Simulation summary

nickelous chloride (NiCl2), sheet / PBEsol / magnetic moment per atom 0.67 μB/atom
Ru2BaSrO6 (Fm-3m) / PBEsol+U (remark: doubtful) / magnetic moment per atom 0.35 μB/atom
TaTiHf2O8 (P2), on the lattice of Hf2TiVO8 / PBEsol / magnetic moment per atom 0.05 μB/atom
Fe2Co4InAl (R-3m) / PBE / magnetic moment per atom 1.26 μB/atom
CoNiTi2O6 (R3) / LAK / magnetic moment per atom 0.50 μB/atom
VGe3 (Pm-3n), +2.4% uniaxial strain along [111] / SCAN / magnetic moment per atom 0.50 μB/atom
Ge2VSbSe5 (P3m1) / LDA (VWN) / magnetic moment per atom 0.22 μB/atom
VTiO4 (Cmmm), -3% uniaxial strain along [010] / PBE / magnetic moment per atom 0.17 μB/atom
Fe4YBaO7 (P1) / PBE+U / magnetic moment per atom 0.08 μB/atom
Mn2Ag2TeO6 (C2/m) / PBE+U / magnetic moment per atom 0.00 μB/atom
NdC3O6H3 (R3m) / HSE06 / magnetic moment per atom 0.23 μB/atom
ZnCo2Ge (Fm-3m), on the lattice of FeCo2Ge / PBE / magnetic moment per atom 0.03 μB/atom